the gas-phase abstraction MoBr4 + SiCl3 → MoBr3 + SiBrCl3 | transition-state theory with Eckart tunneling on PW6B95-D3(BJ)//ωB97X-D3(BJ) (remark: not checked against measurements; overstated, as the saddle lies below the reactants) | log₁₀ of the rate coefficient in cm³ molecule⁻¹ s⁻¹ at 100 °C in the high-pressure limit -12.2 | log₁₀ of the rate coefficient in cm³ molecule⁻¹ s⁻¹ at 200 °C in the high-pressure limit -12.9 | log₁₀ of the rate coefficient in cm³ molecule⁻¹ s⁻¹ at 300 °C in the high-pressure limit -13.4 | log₁₀ of the rate coefficient in cm³ molecule⁻¹ s⁻¹ at 400 °C in the high-pressure limit -13.7
gas-phase conversion of RuF5 to Ru(CH3O)F4 via protonolysis by CH3OH with release of HF | transition-state theory with Eckart tunneling on PBE0-D3(BJ)//ωB97X-D3(BJ) (remark: the same calculation in ωB97M-V missed its lab check on rates; in ωB97M-V at 300 °C it's limited by collisions, so only an upper bound; overstated, as the saddle lies below the reactants) | log₁₀ of the rate coefficient in cm³ molecule⁻¹ s⁻¹ at 100 °C in the high-pressure limit -9.4 | log₁₀ of the rate coefficient in cm³ molecule⁻¹ s⁻¹ at 200 °C in the high-pressure limit -9.3 | log₁₀ of the rate coefficient in cm³ molecule⁻¹ s⁻¹ at 300 °C in the high-pressure limit -9.3 | log₁₀ of the rate coefficient in cm³ molecule⁻¹ s⁻¹ at 400 °C in the high-pressure limit -9.3
gas-phase conversion of Hf(CH3O)Cl3 to Hf(CH3O)2Cl2 via protonolysis by CH3OH with release of HCl | transition-state theory with Eckart tunneling on CCSD(T)//ωB97X-D3(BJ) (remark: the same calculation in ωB97M-V missed its lab check on rates; its basis overbinds saddles with such heavy atoms, so the barrier is probably too low) | log₁₀ of the rate coefficient in cm³ molecule⁻¹ s⁻¹ at 100 °C in the high-pressure limit -14.9 | log₁₀ of the rate coefficient in cm³ molecule⁻¹ s⁻¹ at 200 °C in the high-pressure limit -14.7 | log₁₀ of the rate coefficient in cm³ molecule⁻¹ s⁻¹ at 300 °C in the high-pressure limit -14.6 | log₁₀ of the rate coefficient in cm³ molecule⁻¹ s⁻¹ at 400 °C in the high-pressure limit -14.4
gas-phase reaction HfCpCl3 + cyclo[OSiH2OSiH2OSiH2] → Hf(OSiH2OSiH2OSiH2(cyclo[CHCHCHCHCH]))Cl3, second reactant: a molecular model of a siloxane ring of three Si; surface modeled: silica | transition-state theory with Eckart tunneling on r²SCAN-D4//ωB97X-D3(BJ) (remark: not checked against measurements; another of the model's groups binds in the highest saddle, which may lie too low) | log₁₀ of the rate coefficient in cm³ molecule⁻¹ s⁻¹ at 100 °C in the high-pressure limit -36.3 | log₁₀ of the rate coefficient in cm³ molecule⁻¹ s⁻¹ at 200 °C in the high-pressure limit -32.1 | log₁₀ of the rate coefficient in cm³ molecule⁻¹ s⁻¹ at 300 °C in the high-pressure limit -29.3 | log₁₀ of the rate coefficient in cm³ molecule⁻¹ s⁻¹ at 400 °C in the high-pressure limit -27.3
homogeneous gas reaction Si(CH3)4 + Cl → Si(CH2)(CH3)3 + HCl (abstraction by Cl) | transition-state theory with Eckart tunneling on PBE0-D3(BJ)//ωB97X-D3(BJ) | log₁₀ of the rate coefficient in cm³ molecule⁻¹ s⁻¹ at 100 °C in the high-pressure limit -9.4 | log₁₀ of the rate coefficient in cm³ molecule⁻¹ s⁻¹ at 200 °C in the high-pressure limit -9.3 | log₁₀ of the rate coefficient in cm³ molecule⁻¹ s⁻¹ at 300 °C in the high-pressure limit -9.3 | log₁₀ of the rate coefficient in cm³ molecule⁻¹ s⁻¹ at 400 °C in the high-pressure limit -9.3
gas-phase conversion of SiCl3OCH3 to SiCl2(OCH3)2 via protonolysis by CH3OH with release of HCl | transition-state theory with Eckart tunneling on CCSD(T)//ωB97X-D3(BJ) (remark: the same calculation in ωB97M-V missed its lab check on rates) | log₁₀ of the rate coefficient in cm³ molecule⁻¹ s⁻¹ at 100 °C in the high-pressure limit -24.3 | log₁₀ of the rate coefficient in cm³ molecule⁻¹ s⁻¹ at 200 °C in the high-pressure limit -22.4 | log₁₀ of the rate coefficient in cm³ molecule⁻¹ s⁻¹ at 300 °C in the high-pressure limit -21.1 | log₁₀ of the rate coefficient in cm³ molecule⁻¹ s⁻¹ at 400 °C in the high-pressure limit -20.1
gas-phase conversion of SiF3I to SiF2I2 via protonolysis by HI with release of HF | transition-state theory with Eckart tunneling on r²SCAN-D4//ωB97X-D3(BJ) (remark: the same calculation in ωB97M-V missed its lab check on rates) | log₁₀ of the rate coefficient in cm³ molecule⁻¹ s⁻¹ at 100 °C in the high-pressure limit -36.5 | log₁₀ of the rate coefficient in cm³ molecule⁻¹ s⁻¹ at 200 °C in the high-pressure limit -31.6 | log₁₀ of the rate coefficient in cm³ molecule⁻¹ s⁻¹ at 300 °C in the high-pressure limit -28.3 | log₁₀ of the rate coefficient in cm³ molecule⁻¹ s⁻¹ at 400 °C in the high-pressure limit -26.0
the gas-phase protolysis TiF2I2 + HF → TiF3I + HI | transition-state theory with Eckart tunneling on ωB97M-V//ωB97X-D3(BJ) (remark: this method missed its lab check on rates) | log₁₀ of the rate coefficient in cm³ molecule⁻¹ s⁻¹ at 100 °C in the high-pressure limit -16.7 | log₁₀ of the rate coefficient in cm³ molecule⁻¹ s⁻¹ at 200 °C in the high-pressure limit -15.9 | log₁₀ of the rate coefficient in cm³ molecule⁻¹ s⁻¹ at 300 °C in the high-pressure limit -15.4 | log₁₀ of the rate coefficient in cm³ molecule⁻¹ s⁻¹ at 400 °C in the high-pressure limit -14.9
gas-phase protolytic ligand exchange between ScCl3 and CH3C(O)OH forming Sc(CH3C(O)O)Cl2 and HCl | transition-state theory with Eckart tunneling on PW6B95-D3(BJ)//ωB97X-D3(BJ) (remark: the same calculation in ωB97M-V missed its lab check on rates; in ωB97M-V at 300 °C it's limited by collisions, so only an upper bound; overstated, as the saddle lies below the reactants) | log₁₀ of the rate coefficient in cm³ molecule⁻¹ s⁻¹ at 100 °C in the high-pressure limit -9.5 | log₁₀ of the rate coefficient in cm³ molecule⁻¹ s⁻¹ at 200 °C in the high-pressure limit -9.4 | log₁₀ of the rate coefficient in cm³ molecule⁻¹ s⁻¹ at 300 °C in the high-pressure limit -9.4 | log₁₀ of the rate coefficient in cm³ molecule⁻¹ s⁻¹ at 400 °C in the high-pressure limit -9.5
formation of CH3SiH(CH3)SiHClCH3 from SiH(CH3)3 and SiHCl via gas-phase insertion | transition-state theory with Eckart tunneling on CCSD(T)//ωB97X-D3(BJ) (remark: the same calculation in ωB97M-V missed its lab check on rates; may be far slower at low pressure) | log₁₀ of the rate coefficient in cm³ molecule⁻¹ s⁻¹ at 100 °C in the high-pressure limit -25.8 | log₁₀ of the rate coefficient in cm³ molecule⁻¹ s⁻¹ at 200 °C in the high-pressure limit -23.5 | log₁₀ of the rate coefficient in cm³ molecule⁻¹ s⁻¹ at 300 °C in the high-pressure limit -22.0 | log₁₀ of the rate coefficient in cm³ molecule⁻¹ s⁻¹ at 400 °C in the high-pressure limit -20.9
the gas-phase protolysis Sn(CH3)2(NH2)2 + NH3 → Sn(CH3)(NH2)3 + CH4 | transition-state theory with Eckart tunneling on PW6B95-D3(BJ)//ωB97X-D3(BJ) (remark: the same calculation in ωB97M-V missed its lab check on rates) | log₁₀ of the rate coefficient in cm³ molecule⁻¹ s⁻¹ at 100 °C in the high-pressure limit -35.6 | log₁₀ of the rate coefficient in cm³ molecule⁻¹ s⁻¹ at 200 °C in the high-pressure limit -31.0 | log₁₀ of the rate coefficient in cm³ molecule⁻¹ s⁻¹ at 300 °C in the high-pressure limit -27.9 | log₁₀ of the rate coefficient in cm³ molecule⁻¹ s⁻¹ at 400 °C in the high-pressure limit -25.7
metathesis reaction GaH2(C2H5) + SiH4 → GaH3 + SiH3CH2CH3 in the gas phase | transition-state theory with Eckart tunneling on CCSD(T)//ωB97X-D3(BJ) (remark: not checked against measurements; its basis overbinds saddles with such heavy atoms, so the barrier is probably too low) | log₁₀ of the rate coefficient in cm³ molecule⁻¹ s⁻¹ at 100 °C in the high-pressure limit -29.7 | log₁₀ of the rate coefficient in cm³ molecule⁻¹ s⁻¹ at 200 °C in the high-pressure limit -26.3 | log₁₀ of the rate coefficient in cm³ molecule⁻¹ s⁻¹ at 300 °C in the high-pressure limit -24.0 | log₁₀ of the rate coefficient in cm³ molecule⁻¹ s⁻¹ at 400 °C in the high-pressure limit -22.4
metathesis reaction GaF3 + SiCl(CH3)3 → GaClF2 + SiF(CH3)3 in the gas phase | transition-state theory with Eckart tunneling on ωB97M-V//ωB97X-D3(BJ) (remark: not checked against measurements; overstated, as the saddle lies below the reactants) | log₁₀ of the rate coefficient in cm³ molecule⁻¹ s⁻¹ at 100 °C in the high-pressure limit -10.2 | log₁₀ of the rate coefficient in cm³ molecule⁻¹ s⁻¹ at 200 °C in the high-pressure limit -11.1 | log₁₀ of the rate coefficient in cm³ molecule⁻¹ s⁻¹ at 300 °C in the high-pressure limit -11.7 | log₁₀ of the rate coefficient in cm³ molecule⁻¹ s⁻¹ at 400 °C in the high-pressure limit -12.1
gas-phase conversion of SiH2I2 to SiH2BrI via protonolysis by HBr with release of HI | transition-state theory with Eckart tunneling on PW6B95-D3(BJ)//ωB97X-D3(BJ) (remark: the same calculation in ωB97M-V missed its lab check on rates) | log₁₀ of the rate coefficient in cm³ molecule⁻¹ s⁻¹ at 100 °C in the high-pressure limit -32.4 | log₁₀ of the rate coefficient in cm³ molecule⁻¹ s⁻¹ at 200 °C in the high-pressure limit -28.2 | log₁₀ of the rate coefficient in cm³ molecule⁻¹ s⁻¹ at 300 °C in the high-pressure limit -25.5 | log₁₀ of the rate coefficient in cm³ molecule⁻¹ s⁻¹ at 400 °C in the high-pressure limit -23.6
the gas-phase oxidative addition RhCl(CO)2 + GeH4 → RhH(GeH3)Cl(CO)2 | transition-state theory with Eckart tunneling on r²SCAN-D4//ωB97X-D3(BJ) (remark: the same calculation in ωB97M-V missed its lab check on rates; in ωB97M-V at 300 °C it's limited by collisions, so only an upper bound; overstated, as the saddle lies below the reactants; may be far slower at low pressure) | log₁₀ of the rate coefficient in cm³ molecule⁻¹ s⁻¹ at 100 °C in the high-pressure limit -9.5 | log₁₀ of the rate coefficient in cm³ molecule⁻¹ s⁻¹ at 200 °C in the high-pressure limit -9.5 | log₁₀ of the rate coefficient in cm³ molecule⁻¹ s⁻¹ at 300 °C in the high-pressure limit -9.4 | log₁₀ of the rate coefficient in cm³ molecule⁻¹ s⁻¹ at 400 °C in the high-pressure limit -9.4
gas-phase conversion of Sn(OH)3Cl to Sn(OH)4 via protonolysis by H2O with release of HCl | transition-state theory with Eckart tunneling on ωB97M-V//ωB97X-D3(BJ) (remark: this method missed its lab check on rates) | log₁₀ of the rate coefficient in cm³ molecule⁻¹ s⁻¹ at 100 °C in the high-pressure limit -20.0 | log₁₀ of the rate coefficient in cm³ molecule⁻¹ s⁻¹ at 200 °C in the high-pressure limit -18.8 | log₁₀ of the rate coefficient in cm³ molecule⁻¹ s⁻¹ at 300 °C in the high-pressure limit -18.0 | log₁₀ of the rate coefficient in cm³ molecule⁻¹ s⁻¹ at 400 °C in the high-pressure limit -17.4
metathesis reaction TiF4 + SnCl4 → TiClF3 + SnCl3F in the gas phase | transition-state theory with Eckart tunneling on PBE0-D3(BJ)//ωB97X-D3(BJ) (remark: not checked against measurements) | log₁₀ of the rate coefficient in cm³ molecule⁻¹ s⁻¹ at 100 °C in the high-pressure limit -19.1 | log₁₀ of the rate coefficient in cm³ molecule⁻¹ s⁻¹ at 200 °C in the high-pressure limit -18.0 | log₁₀ of the rate coefficient in cm³ molecule⁻¹ s⁻¹ at 300 °C in the high-pressure limit -17.3 | log₁₀ of the rate coefficient in cm³ molecule⁻¹ s⁻¹ at 400 °C in the high-pressure limit -16.8
WOF4(g) + CH3CH(CH3)OH(g) → WO(CH3CH(CH3)O)F3(g) + HF(g) | transition-state theory with Eckart tunneling on ωB97M-V//ωB97X-D3(BJ) (remark: this method missed its lab check on rates; overstated, as the saddle lies below the reactants) | log₁₀ of the rate coefficient in cm³ molecule⁻¹ s⁻¹ at 100 °C in the high-pressure limit -14.2 | log₁₀ of the rate coefficient in cm³ molecule⁻¹ s⁻¹ at 200 °C in the high-pressure limit -14.5 | log₁₀ of the rate coefficient in cm³ molecule⁻¹ s⁻¹ at 300 °C in the high-pressure limit -14.6 | log₁₀ of the rate coefficient in cm³ molecule⁻¹ s⁻¹ at 400 °C in the high-pressure limit -14.6
gas-phase abstraction Rh(MeCp)(chd) + O → Rh(cyclo[C(CH2)CHCHCHCH])(chd) + OH, chd: 1,3-cyclohexadiene | transition-state theory with Eckart tunneling on PBE0-D3(BJ)//ωB97X-D3(BJ) (remark: not checked against measurements; in ωB97M-V at 300 °C it's limited by collisions, so only an upper bound; a far lower saddle may exist; overstated, as the saddle lies below the reactants; the pair may be trapped as a complex) | log₁₀ of the rate coefficient in cm³ molecule⁻¹ s⁻¹ at 100 °C in the high-pressure limit -9.2 | log₁₀ of the rate coefficient in cm³ molecule⁻¹ s⁻¹ at 200 °C in the high-pressure limit -9.2 | log₁₀ of the rate coefficient in cm³ molecule⁻¹ s⁻¹ at 300 °C in the high-pressure limit -9.2 | log₁₀ of the rate coefficient in cm³ molecule⁻¹ s⁻¹ at 400 °C in the high-pressure limit -9.1
the gas-phase ligand exchange Rh(EtCp)(CO)2 + AlCl3 → RhCl(CO)2 + Al(EtCp)Cl2 | transition-state theory with Eckart tunneling on r²SCAN-D4//ωB97X-D3(BJ) (remark: not checked against measurements; in ωB97M-V at 300 °C it's limited by the products' separation, so only an upper bound) | log₁₀ of the rate coefficient in cm³ molecule⁻¹ s⁻¹ at 100 °C in the high-pressure limit -29.3 | log₁₀ of the rate coefficient in cm³ molecule⁻¹ s⁻¹ at 200 °C in the high-pressure limit -24.9 | log₁₀ of the rate coefficient in cm³ molecule⁻¹ s⁻¹ at 300 °C in the high-pressure limit -22.0 | log₁₀ of the rate coefficient in cm³ molecule⁻¹ s⁻¹ at 400 °C in the high-pressure limit -19.9
gas-phase conversion of SiH2I2 to SiHI2OCH2CH3 via protonolysis by CH3CH2OH with release of H2 | transition-state theory with Eckart tunneling on ωB97M-V//ωB97X-D3(BJ) (remark: this method missed its lab check on rates) | log₁₀ of the rate coefficient in cm³ molecule⁻¹ s⁻¹ at 100 °C in the high-pressure limit -29.8 | log₁₀ of the rate coefficient in cm³ molecule⁻¹ s⁻¹ at 200 °C in the high-pressure limit -26.9 | log₁₀ of the rate coefficient in cm³ molecule⁻¹ s⁻¹ at 300 °C in the high-pressure limit -24.8 | log₁₀ of the rate coefficient in cm³ molecule⁻¹ s⁻¹ at 400 °C in the high-pressure limit -23.4
gas-phase oxidative addition Rh(hfac)(CO)2 + HCl → RhH(hfac)Cl(CO)2, hfac: hexafluoroacetylacetonate | transition-state theory with Eckart tunneling on ωB97M-V//ωB97X-D3(BJ) (remark: this method missed its lab check on rates; may be far slower at low pressure) | log₁₀ of the rate coefficient in cm³ molecule⁻¹ s⁻¹ at 100 °C in the high-pressure limit -26.3 | log₁₀ of the rate coefficient in cm³ molecule⁻¹ s⁻¹ at 200 °C in the high-pressure limit -23.5 | log₁₀ of the rate coefficient in cm³ molecule⁻¹ s⁻¹ at 300 °C in the high-pressure limit -21.6 | log₁₀ of the rate coefficient in cm³ molecule⁻¹ s⁻¹ at 400 °C in the high-pressure limit -20.3
vapor-phase conversion of [Co(tmeda)Cl2] and SiH(CH3)3 into [CoH(tmeda)Cl] and SiCl(CH3)3 via exchange of ligands, tmeda: tetramethylethylenediamine | transition-state theory with Eckart tunneling on ωB97M-V//ωB97X-D3(BJ) (remark: not checked against measurements) | log₁₀ of the rate coefficient in cm³ molecule⁻¹ s⁻¹ at 100 °C in the high-pressure limit -29.9 | log₁₀ of the rate coefficient in cm³ molecule⁻¹ s⁻¹ at 200 °C in the high-pressure limit -26.9 | log₁₀ of the rate coefficient in cm³ molecule⁻¹ s⁻¹ at 300 °C in the high-pressure limit -25.0 | log₁₀ of the rate coefficient in cm³ molecule⁻¹ s⁻¹ at 400 °C in the high-pressure limit -23.6
gas-phase ligand exchange Rh(CH2CHCH2)3 + Al(N(CH3)2)3 → Rh(CH2CHCH2)2(N(CH3)2) + Al(CH2CHCH2)(N(CH3)2)2 | transition-state theory with Eckart tunneling on ωB97M-V//ωB97X-D3(BJ) (remark: not checked against measurements; in ωB97M-V at 300 °C it's limited by the products' separation, so only an upper bound) | log₁₀ of the rate coefficient in cm³ molecule⁻¹ s⁻¹ at 100 °C in the high-pressure limit -30.0 | log₁₀ of the rate coefficient in cm³ molecule⁻¹ s⁻¹ at 200 °C in the high-pressure limit -25.3 | log₁₀ of the rate coefficient in cm³ molecule⁻¹ s⁻¹ at 300 °C in the high-pressure limit -22.3 | log₁₀ of the rate coefficient in cm³ molecule⁻¹ s⁻¹ at 400 °C in the high-pressure limit -20.5